compound, symmetry, system, theory, remark, result
isolated neutral P–Tl diatomic system, -, "lowest electronic state found, unrestricted calculation", scalar-relativistic Hartree-Fock, unlike r2SCAN's, excess of α over β electrons at an interatomic distance of 0.25 Å 0.00; excess of α over β electrons at an interatomic distance of 0.4 Å 0.00; excess of α over β electrons at an interatomic distance of 0.6 Å 2; excess of α over β electrons at an interatomic distance of 1.8 Å 2
"hydroxylated α-Al2O3(0001), with 15.3 bridging OH per nm²", -, "reaction O-H* + (O)2AlMe* → (O)3Al* + CH4 (later ligand exchange; following O-H* + AlMe3 → O-AlMe2* + CH4 and then O-H* + O-AlMe2* → (O)2AlMe* + CH4; the grafted Al is bonded to one Al, two O and one OH of the surface), 1.37 nm² cell", r²SCAN+rVV10, this method missed its lab check on barriers, reaction barrier 2.00 eV
zinc-blende Si0.5Ge0.5, -, "pair made of a substitutional P impurity at the Ge site and a Si monovacancy, an ordered alloy, charge 0, spin 1/2, about Cs symmetry, nucleus: Si with 4 Ge at 2.40 Å, 6.08 Å from the atom with the most spin", HSE, the isotropic part lacks core polarization, ²⁹Si principal hyperfine coupling constant (smallest in magnitude) -9.43 MHz; ²⁹Si A-tensor principal component of second-largest magnitude -9.93 MHz; largest-magnitude principal value of the ²⁹Si hyperfine tensor -15.9 MHz
wurtzite AlN carrying Be on the cation sublattice at 8.33% site occupancy and O on the anion sublattice at 8.33% site occupancy, -, "cell relaxed to zero stress, single Al44Be4N44O4 SQS, all units switched together via the layered hexagonal phase", HSE06 on r²SCAN+rVV10 geometries, -, calculated VBM–CBM gap (at the transition state) 4.7 eV
isolated neutral Ca–Se diatomic system, -, "lowest-lying state found, classical elastic scattering, repulsive part of the interaction, vs. relative kinetic energy", scalar-relativistic ωB97M-V, not checked against measurements, momentum-transport cross section for collisions at 100 eV 4.06 Å²; momentum-transport cross section for collisions at 300 eV 2.39 Å²; momentum-transport cross section for collisions at 1000 eV 1.16 Å²; momentum-transport cross section for collisions at 3000 eV 0.568 Å²
β-Si3N4, P63/m, "C on N's site, 2c (on the threefold axis) N site, neutral, 1 unpaired electron, 1e20 defects/cm³", r²SCAN + T-matrix and Boltzmann transport, this method missed its lab check; leaves out scattering by the defect's spin or reorientation; this method makes the pure crystal's conductivity far too high, defect contribution to the mean phonon scattering rate at 2 THz 0.093 ns⁻¹; defect contribution to the mean phonon scattering rate at 3 THz 0.97 ns⁻¹; defect contribution to the mean phonon scattering rate at 4 THz 1.5 ns⁻¹; defect contribution to the mean phonon scattering rate at 6 THz 20 ns⁻¹; defect contribution to the mean phonon scattering rate at 8 THz 23 ns⁻¹; defect contribution to the mean phonon scattering rate at 12 THz 16 ns⁻¹
the aqueous oxidation of the Si-C bond of Si(OH)3-CH3 (a cluster model of a low-k organosilicate) by HO2⁻, -, "3 further explicit waters, etchant at 1 mol/L, multistep oxidation", ωB97M-V/SMD//B3LYP-D4, this method missed its lab check, electronic complexation energy (reactant complex minus separated reactants) -67.8 kJ mol⁻¹; electronic energy of TS1 (Si–O bond formation) relative to the isolated reactants -33.4 kJ mol⁻¹; electronic energy ΔE of the addition intermediate referenced to the free reactants -45.7 kJ mol⁻¹; electronic energy of the post-reactive complex measured from the reactants at infinite separation -408.5 kJ mol⁻¹
PdBa2, #62, "relaxed using the r2SCAN functional, b the shortest axis and c the longest", r²SCAN + Boltzmann transport with a constant mean free path, this method missed its lab check; so anisotropic that a polycrystal's value can lie far from the mean, effective carrier density derived from the magnitude of the averaged Hall coefficient at 295 K 0.989 ×10²² cm⁻³; ratio of Hall mobility to mean free path (in nm) at 295 K 1.89 cm²/(V s)
amorphous InGaZnO4, -, "In atom (with a share of the trapped electrons; neighbours O at 2.32, 2.37 and 2.51 Å; nearest metal Zn at 3.05 Å; 3.56 Å from the defect) at interstitial H (charge -1; as a hydroxyl; nearest metals Ga at 2.4 Å, In at 2.6 Å, Ga at 2.7 Å, Zn at 2.8 Å and In at 3.3 Å)", r²SCAN, "not checked against measurements; a learned potential made the glass; it may ionize in a larger cell; metals trap two of the electrons, and in HSE06 such forms are almost never as stable as charge +1; without the cell's charged background, about 0.2 eV higher per unit of positive charge; with the core hole its sign may differ", initial-state chemical shift of the In 1s binding energy from its mean in the defect-free film 0.28 eV; initial-state In 1s core-level binding energy shift relative to the same atom in the defect-free structure -0.37 eV
clean Cu(111), -, "Ge atom (bonded to 3 Cu of the surface) of reacted GeH2 (split into Ge (on Cu) and 2 × H (on Cu)), adsorbed at an areal density of 1.14/nm²", RPBE ΔSCF on r²SCAN+rVV10 geometries, "its lab check passed, but had no case like this; a 3p hole stands in for the 3d one; other products may be lower", BE(Ge 3d5/2) relative to the Fermi edge with single-line experimental calibration 28.46 eV
the reaction AlCl* → Al* + Cl* on Mo(111), -, -, harmonic transition-state theory on RPBE//rev-vdW-DF2, -, "log10 of the forward rate constant in s⁻¹ at 200 °C 11.7; log10 of the forward rate constant in s⁻¹ at 300 °C 11.8; log10 of the forward rate constant in s⁻¹ at 400 °C 11.9; lg(k_rev/s⁻¹) at 300 °C, site-normalised, unit coverages 9.5; log10 of the reactive sticking coefficient at 300 °C 0.0"
isolated neutral Br–Hf diatomic system, -, "lowest-lying state found, classical elastic scattering, repulsive part of the interaction, Br initially at rest, vs. Hf lab kinetic energy", scalar-relativistic r²SCAN, not checked against measurements, Sn at 323 eV 680 eV Å²; Sn at 970 eV 1290 eV Å²; Sn at 3234 eV 2390 eV Å²; Sn at 9701 eV 4020 eV Å²